With rev-vdW-DF2, we obtain for an atomically thin sheet of Zr3S3Se2Te (#8) (1L nanosheet) a formation energy from the elements of -1.38 eV per atom.
Calculations on Ti4BN2 (Cmcm) with HISS yield an electronic DOS in a window of about ±0.4 eV centered on the Fermi energy of 0.269 states/eV per atom.
With HSE06 hybrid DFT, we obtain for CsBiSSe (#160) a theoretical band gap E_g of 1.75 eV.
Calculations on the point defect Br(Cl) (6-fold site) in ordered Cs0.5Li0.5Cl (#129) (1/16 substitution) with TPSSh yield a theoretical largest E_g near the Fermi energy of 6.388 eV and a theoretical energy separation between the highest filled and lowest empty states of 6.388 eV.
Calculations on CdHg3ZnTe5 (R3m) with Stillinger-Weber (force field) yield an elastic modulus C44 of 13.79 GPa, a ν_VRH of 0.337, an aggregate compressional wave velocity V_P of 3.039 km/s, an aggregate shear-wave velocity V_S of 1.507 km/s and a Debye temperature from elastic constants of 157.7 K.
Calculations on Sn substituting for In (site 3 of 3) in Ca2In8Ga (Cmmm) (1 in 24) with GGA-PBEsol yield an electronic DOS in a window of about ±0.4 eV centered on the Fermi energy of 0.446 states/eV per atom.
With HISS, we obtain for a (11-20) film of K2CuCoH6 (about 11 Å thick (on the ordered crystal's own axes), with Cl for the outermost H) a theoretical band gap E_g of 2.25 eV.
Calculations on a (001)-oriented surface of Ca5Pt2 (#15) (7.5 Å thick) with GGA-PBEsol yield a theoretical band gap E_g of 0.00 eV.
Calculations on the (100) surface of Zr3SiN (Cmcm) (6.9 Å film) with r2SCAN meta-GGA yield a γ_surf of 2.34 J/m2.
Calculations on the point defect In(Mg) in Mg2HfPd9 (#123) (1/4 substitution) with GGA-PBEsol yield an electronic DOS in a window of about ±0.4 eV centered on the Fermi energy of 0.752 states/eV per atom.
Calculations on the point defect Sc(Y) (6-fold site) in YNi3Ga2 (#191) (1/6 substitution) with r²SCAN+rVV10 yield an energy of substitution of 0.13 eV.
With r2SCAN meta-GGA, we obtain for the (100) surface of CeS2 (P4/nmm) (16.0 Å film) a mean distance to the closest neighbouring atom of 2.754 angstrom, a slab thickness between the outermost nuclei of 16.99 angstrom and a shortest nearest-neighbor distance of 2.585 angstrom.
Calculations on Ti8C4N3O (R-3m) with OFR2 yield an electronic DOS in a window of about ±0.4 eV centered on the Fermi energy of 0.339 states/eV per atom.
Calculations on the (11-20) surface of BaCaCu2Si2 (P-3m1) (4.1 Å film) with r2SCAN meta-GGA yield a γ_surf of 0.97 J/m2.
Calculations on the point defect As(S) (6-fold site) in ordered Rb0.5K0.5AuS (#38) (1/8 substitution) with MACE-MPA-0+D3(BJ) (machine-learned potential) yield an energy of substitution of 1.57 eV.
Calculations on a neutral Co-on-Pt antisite in Co2Pt (Pnma) (24-atom cell, Co-rich) with SOGGA11 (remark: doubtful: it includes the strain energy of another functional's geometry) yield a ΔE_f of -0.08 eV.
With r2SCAN meta-GGA, we obtain for Mg2Pt3Al (#65) a V/N of 15.1 Å^3/atom.
Calculations on ordered In0.8Al0.2As0.6Sb0.4 (#8) with HSE12 yield a theoretical band gap E_g of 0.52 eV.
With r2SCAN meta-GGA, we obtain for a (100)-oriented surface of Ti2PdZn (#139) (7.7 Å thick) an electronic DOS in a window of about ±0.2 eV centered on the Fermi energy of 1.244 states/eV per atom.
Calculations on a (100)-oriented surface of FrCdP (#129) (9.0 Å thick) with HSE06 hybrid DFT yield a theoretical min. direct gap of 0.823 eV.
Calculations on a (101)-oriented surface of TaRu5Si4 (#123) (11.4 Å thick) with GGA-PBEsol yield an electronic DOS in a window of about ±0.2 eV centered on the Fermi energy of 0.477 states/eV per atom.
With DFT-LDA, we obtain for the (100) surface of CaBiO2I (I4mm) (6.0 Å film) an E_vac − E_CBM of 4.06 eV.
With DFT-LDA, we obtain for ordered Al0.5Ga0.5Ge2Sb (#82) a V/N of 25.3 Å^3/atom.
With r2SCAN meta-GGA, we obtain for the (010) surface of Pd2AsTe (P21/c) (16.1 Å film) a mean distance to the closest neighbouring atom of 2.547 angstrom, a slab thickness between the outermost nuclei of 15.51 angstrom and a shortest nearest-neighbor distance of 2.413 angstrom.